{"compound": "intact Si–O bond close to the SiO₂/polar-face Al₀.₂₅Ga₀.₇₅N interface", "system": "1.6 Å into the amorphous SiO2 from interface 1, the metal face, (0001), of Al0.25Ga0.75N against SiO2, total charge 0, reaction: Si-O + HF → Si-F + H-O", "method": "hybrid DFT (HSE06)", "remark": "one path at one site in one model; may include a change elsewhere in the stack; not checked against measurements", "energy of the initial state relative to the neutral site alone and HF in the gas [eV]": -0.47, "energy of the transition state relative to the neutral site alone and HF in the gas [eV]": 1.12, "energy of the final state relative to the neutral site alone and HF in the gas [eV]": -1.69}
{"compound": "clean TiN(100)", "system": "C atom (bonded to 3 H and B, and to Ti of the surface; one of 2 alike) of intact adsorbed BMe3, adsorbed at a surface density of 0.86 × 10¹⁴ per cm²", "method": "PBEsol ΔSCF on r²SCAN+rVV10 geometries", "remark": "its lab check passed, but had no case like this; the hole is probably overscreened in this small cell", "core-level C 1s binding energy (from the Fermi level, calibrated to one measured line) [eV]": 284.57}